{"formula": "bare C54-phase TiSi₂(001)", "case": "W atom (in Cl3W; bonded to 3 Cl, and to 2 Si and 2 Ti of the surface) of reacted WCl6 (split into Cl3W (on Si and Ti) and 3 × Cl (on Ti)), 0.64 nm⁻² coverage", "xc": "RPBE ΔSCF on r2SCAN+rVV10 geometries", "remark": "its lab check passed, but had no case like this; the thin slab distorts; the surface is metastable, as it has a lower form; its calibration, in a metal, may not carry over; other products may be lower; less sure for a transition metal in a compound", "W 4f7/2 core-level binding energy relative to EF (calibrated against one experimental peak) [eV]": 31.40}
{"formula": "CoSi₂(111) (bare, Si-Co-Si termination)", "case": "W atom (in Cl2OW; bonded to O and 2 Cl, and to 3 Si and 3 Co of the surface) of reacted WOCl4 (split into Cl2OW (on Co and Si), Cl (on Si) and Cl (on Co and Si)), 0.91 nm⁻² coverage", "xc": "r2SCAN ΔSCF on r2SCAN+rVV10 geometries", "remark": "its lab check passed, but had no case like this; its calibration, in a metal, may not carry over; other products may be lower; less sure for a transition metal in a compound", "W 4f7/2 core-level binding energy relative to EF (calibrated against one experimental peak) [eV]": 31.94}
{"formula": "O-covered W(110) (0.50 ML, threefold sites, 2×1)", "case": "surface W atom (bonded to H, 2 O and 10 W; 1.1 Å below the adsorbate-free surface's top heavy atom) beside the adsorbed product of the step N2H4 → NHNH2* + H* (N2H4 dissociates at a bond to H), 0.88 nm⁻² coverage", "xc": "PBEsol ΔSCF on r2SCAN+rVV10 geometries", "remark": "its lab check passed, but had no case like this; the product may have lower forms", "W 4f7/2 core-level binding energy relative to EF (calibrated against one experimental peak) [eV]": 31.77, "W 4f7/2 relative binding energy (substrate line set to zero) [eV]": 0.38}
{"formula": "hydroxylated m-ZrO₂(1̄11) slab with 4.5 bridge-bonded OH per nm² of surface", "case": "W atom (bonded to 6 C) of intact adsorbed W(CO)6, 0.75 nm⁻² coverage", "xc": "HSE06 ΔSCF on r2SCAN+rVV10 geometries", "remark": "its lab check passed, but had no case like this; its calibration, in a metal, may not carry over; less sure for a transition metal in a compound", "W 4f7/2 binding energy (referenced to the vacuum level of the adsorbate-free surface, calibrated to one measured line) [eV]": 37.23}